We ran HSE06 on wz-GaN with a cation-site Sb concentration of 16.7% (zero external stress, random alloy modelled by one Ga40Sb8N48 SQS) (remark: not checked against measurements) and found that its lattice constant a is 3.263 Å and its lattice constant c is 5.258 Å.

We ran PBEsol ΔSCF on r2SCAN+rVV10 geometries on a surface Ru atom (bonded to O and 9 Ru, and to F of the adsorbate; 1.1 Å below the adsorbate-free surface's top heavy atom) beside reacted SF6 (split into F3S (with no bond to the surface) and 3 × F (on Ru)) on 0.25 ML O(hcp)/Ru(0001)-(2×2) (surface coverage 0.99 nm⁻²) (remark: its lab check passed, but had no case like this; other products may be lower) and found that its core-level Ru 3d5/2 binding energy (from the Fermi level, calibrated to one measured line) is 280.20 eV and its core-level Ru 3d5/2 binding-energy shift (relative to the substrate's own line) is 0.20 eV.

We ran LDA on perovskite-type CaTiO3 with 2 Nb on the Ti sublattice and 1 vacancy on the Ca sublattice per 8 formula units (stress-free P1 cell, most stable ordering found, pseudocubic frame with a ≤ b ≤ c) (remark: the same calculation in PBEsol on the r2SCAN+rVV10 structure missed its lab check) and found that its optical permittivity along a is 6.16, its optical permittivity along b is 6.02 and its optical permittivity along c is 6.12.

When interstitial Mg in wurtzite ZnO (P63mc) is calculated with DD-RSH-CAM + a hydrogenic model with r2SCAN's band mass (remark: a lower state may be missing; the host's gap may be too wide; this method missed its lab check), the transition level above valence band (+2/+1) is 3.81 eV, the transition level below conduction band (+2/+1) is 0.13 eV, the transition level above valence band (+1/0) is 3.91 eV and the transition level below conduction band (+1/0) is 0.03 eV.

We ran r2SCAN+rVV10 with PBEsol's Born charges and ε∞ on a cell of 16 MgO formula units in the NaCl structure with 4 Be substituting for Mg (one quasi-random cell, (001) film clamped to the lattice of VN, space group P1, pseudocubic axes a ≤ b, single domain at 0 K and fixed strain) (remark: not checked against measurements; r2SCAN+rVV10 misses the rise in permittivity seen in real (Be,Mg)O films) and found that its permittivity between fields of ±1 MV/cm (normal to the film) is 11.2, its polarization induced by 1 MV/cm (normal to the film, in the stiffer sense) is 0.91 μC/cm² and its energy density stored at 1 MV/cm (normal to the film, in the stiffer sense) is 0.45 J/cm³.

We ran vdW-DF2 on ZrBr4 adsorbed on the clean Cu(111) surface (non-dissociative adsorption, θ = 1.14 nm⁻²) (remark: the same calculation in r2SCAN+rVV10 missed its lab check) and found that its adsorption energy (negative if bound) is -0.40 eV.

We ran HSE06 ΔSCF on r2SCAN+rVV10 geometries on a surface Hf atom (bonded to 7 O; 2.5 Å below the adsorbate-free surface's top heavy atom) beside reacted HCl (split into Cl (on Hf) and H (on O)) on a-HfO2 functionalized with OH at 6.7 groups/nm² (surface coverage 0.84 nm⁻²) (remark: its lab check passed, but had no case like this; one small patch, and a learned potential made the glass; other products may be lower; less sure for a transition metal in a compound) and found that its core-level Hf 4f7/2 binding-energy shift (relative to the substrate's own line) is 0.67 eV.

When the gas-phase reaction Al(C2H5)2(acac) → Al(CH3C(O)CHC(CH2)O)(C2H5) + C2H6 (acac: acetylacetonate) is calculated with transition-state theory on ωB97M(2)//PBE0-D3(BJ) with Lindemann falloff (remark: the same calculation in ωB97M-V missed its lab check on main-group rates), the log10 of the rate constant in s⁻¹ (300 °C, in 100 Pa of N2) is -8.5.

We ran LDA on non-polar orthorhombic (Pbcn) HfO2 with uncompensated vacancies on 1.56% of the O sites (Hf32O63 supercell, zero stress) (remark: not checked against measurements) and found that its energy relative to the polar Pca21 phase is 139.5 meV per formula unit.

We ran r2SCAN+rVV10 on EtCOOH adsorbed on amorphous SiO2 with 4.1 OH per nm² (coverage 0.69 per nm², intact) (remark: this method missed its lab check; one small patch, and a learned potential made the glass; the surface is metastable, as it has a lower form) and found that its adsorption energy (negative if bound) is -1.18 eV.

When the gas-phase reaction TeHI → TeH + I is calculated with a collision-limit estimate on ωB97M-V//PBE0-D3(BJ) (remark: not checked against measurements; spin-orbit coupling is treated only roughly), the log10 of an upper bound on the high-pressure rate constant in s⁻¹ (200 °C) is -0.7, the log10 of an upper bound on the high-pressure rate constant in s⁻¹ (300 °C) is 2.0 and the log10 of an upper bound on the high-pressure rate constant in s⁻¹ (400 °C) is 3.9.

When Si(OEt)4 adsorbed on amorphous Al2O3 with 7.2 OH per nm² (non-dissociative adsorption, θ = 0.45 nm⁻²) is calculated with r2SCAN+rVV10 (remark: one small patch, and a learned potential made the glass; the surface is metastable, as it has a lower form), the deformation energy of the surface is 0.63 eV, the deformation energy of the adsorbate is 0.49 eV, the interaction energy of the deformed adsorbate and surface is -2.71 eV and the nonlocal dispersion term of the adsorption energy is -0.75 eV.